DFT results

Q: What does PBEsol give for PdAgSn2 [P-3m1]?
A: The elastic constant C13 is 70.07 GPa, the elastic constant C33 is 147.1 GPa, the elastic constant C44 is 48.20 GPa and the Poisson's ratio (Hill average) is 0.381.

Q: What does r2SCAN give for a cubic RhFe$_2$Ti(110) slab [F-43m] (8.3 Å thick) (remark: doubtful)?
A: The work function is 4.5 eV.

Task: estimate the HSE06 result for orthorhombic Sc$_2$SiSe [Cmcm] (remark: doubtful: it includes the strain energy of another functional's geometry).
Answer: formation energy -1.4 eV/atom

Q: What does PBEsol+DMFT give for a rhombohedral Ni$_2$Pd$_3$Co$_2$(11-20) slab [R3m] (3.9 Å thick)?
A: The largest lasting moment of a d shell in the paramagnet is 1.865 μB and the largest instantaneous moment of a d shell is 1.984 μB.